Simulation summary

When NaMg₂InSeS₃ (space group Cm) is calculated with PBEsol+SOC (remark: doubtful: it includes the strain energy of another functional's geometry), the energy of mixing from NaMg2InSe4 and NaMg2InS4 in the I-42m structure is 1.861 meV/atom.